The reaction Mo(MeCp)(CO)2(NO) → Mo(MeCp)(CO)2* + NO* (Mo(MeCp)(CO)2(NO) = dicarbonyl(methylcyclopentadienyl)(nitrosyl)molybdenum) on Mo (110), bare (1.12 nm² cell) was studied in RPBE//r2SCAN+rVV10 (remark: not checked against measurements), where its reaction energy (from the separated reactants to the adsorbed products, with the surface annealed) equals -2.29 eV.

the aqueous half-reaction [MoOCl(OH)3(H2O)]⁻ + H⁺ + e⁻ ⇌ [MoCl(OH)4(H2O)]⁻ was studied in r2SCAN-D4/SMD//B3LYP-D4 with 12 explicit outer waters (remark: the method's mean absolute error on like measurements is 0.30 V), where its standard reduction potential vs SHE equals -0.44 V.

a freestanding HfO$_{2}$ membrane with (001) faces and 6 cation layers, derived from the monoclinic P21/c polymorph (with 1 H2O taken up on each face per 26 Å² cell) was studied in r2SCAN+rVV10 (remark: not checked against measurements), where its energy relative to the bulk monoclinic (P21/c) phase and free H2O at 0 K equals 171.7 meV per cation.

A C atom (bonded to 2 H and 2 C) of intact adsorbed CpH on bare (111)-oriented iridium surface (coverage 0.98 per nm²) was studied in RPBE ΔSCF on r2SCAN+rVV10 geometries (remark: not checked against measurements), where its core-level C 1s binding-energy shift (relative to C bonded to 2 H and 2 C in gaseous CpH, after adding the adsorbate-free surface's work function) equals -1.51 eV.

Rh_5 cluster on α-cristobalite SiO$_{2}$(101) functionalized with F at 4.9 per nm² (lowest flat-lying form) was studied in r2SCAN+rVV10, where its shortest Rh-Rh distance within the cluster equals 2.33 Å, its shortest distance to a surface F atom equals 2.29 Å, its net Bader charge on the cluster equals 0.42 e, its net Hirshfeld spin moment on the cluster equals 5.0 μB and its adhesion energy against the free cluster frozen in this shape (positive if bound) equals 1.30 eV.

A free-standing (0001) slab, 0.85 nm thick, of ruthenium metal (Ru) in P6$_{3}$/mmc, no. 194 (4 atomic layers, 300 K, current along [1-100]) was studied in PBEsol + non-self-consistent spin-orbit coupling on rescaled r2SCAN geometries (remark: not checked against measurements), where its ballistic conductance per width equals 19.8 G₀/nm, its ballistic conductance per cross-sectional area equals 1.81 ×10¹⁵ S/m², its ratio to the bulk's ballistic conductance per area equals 1.29 and its ratio to the bulk's conductivity (at the same constant relaxation time) equals 0.984.

Within DFT (r2SCAN), arsenic replacing nitrogen (As$_\text{N}$) in α-trisilicon tetranitride (on the 6c site with 3 Si neighbours at a mean 1.73 Å) is found to have a unpaired electrons (charge +4) of 0.0, a unpaired electrons (charge +2) of 0.0, a unpaired electrons (charge +1) of 1, a unpaired electrons (charge 0) of 0.0, a unpaired electrons (charge -2) of 0.0 and a local moment on the As atom (charge +1, in its PAW sphere) of 0.34 μB.

Within DFT (r2SCAN), an O atom (bonded to 2 In and 1 Ga; 2.93 Å from the defect) at an O vacancy holding two H (charge 0; as two H on metals; the missing O was bonded to 1 In and 2 Ga; nearest metals Ga at 1.9 Å, Ga at 2.0 Å, In at 2.2 Å, In at 3.2 Å and Ga at 3.2 Å) in amorphous ternary oxide containing indium and gallium in a mole ratio of 1 to 1 (remark: such values missed their lab check; a learned potential made the glass; the sign means little, as η is near 1) is found to have a quadrupole coupling C_Q of ¹⁷O of 5.82 MHz and a field-gradient asymmetry η of 0.92.

An In atom (neighbours O at 2.04, 2.16, 2.16 and 2.24 Å; H at 1.82 Å; nearest metal In at 3.04 Å; 1.66 Å from the defect) at an O vacancy holding one H (charge +1; as H on metal; the missing O was bonded to 2 In and 1 Zn; nearest metals In at 1.7 Å, In at 2.4 Å, Ga at 3.1 Å, Zn at 3.3 Å and In at 3.6 Å) in low-density a-InGaZnO$_{4}$ model with ρ = 4.75 g·cm⁻³ was studied in HSE06 on r2SCAN geometries (remark: such values missed their lab check, which had only other elements; a learned potential made the glass), where its quadrupole coupling C_Q of ¹¹⁵In equals -313 MHz and its field-gradient asymmetry η equals 0.65.

A complex of boron replacing silicon and a hydrogen interstitial defect (B$_\text{Si}$–H$_\text{i}$) in disilicon dinitride oxide (Si$_{2}$N$_{2}$O) in Cmc2$_{1}$, no. 36 (charge 0, C1 symmetry) was studied in HSE06 at r2SCAN's lattice, where its bond length H-O (at the defect) equals 0.959 Å, its distance H···N (to the nearest acceptor that the defect's H faces) equals 2.47 Å and its mean distance from B to 3 N neighbours (for the defect's B) equals 1.483 Å.

Palladium at a substitutional site (Pd$_\text{Al}$) in fcc aluminium was studied in RPBE (remark: the same calculation in PBEsol missed its lab check), where its relaxation volume equals -5.2 Å³, its slope of the formation energy with tensile biaxial strain in the (111) plane equals 26 meV/% and its slope of the formation energy with tensile strain under uniaxial stress along [100] equals 7 meV/%.

Sodium replacing silicon (Na$_\text{Si}$) in GeSi$_{3}$ in P$\bar{4}$m2, no. 115 (an ordered alloy, on the 2g site with 2 Si + 2 Ge neighbours at a mean 2.38 Å) was studied in r2SCAN with HSE06 band edges (remark: this method missed its lab check on levels), where its zero phonon line (electron capture at charge +1) equals 0.65 eV, its relaxation energy (electron capture at charge +1) equals 0.15 eV, its mean phonon energy (electron capture at charge +1) equals 24 meV, its lower bound on the Huang Rhys factor (electron capture at charge +1) equals 6.3, its classical barrier to nonradiative capture (electron capture at charge +1) equals 0.39 eV and its emission width at 300 K (electron capture at charge +1) equals 0.22 eV.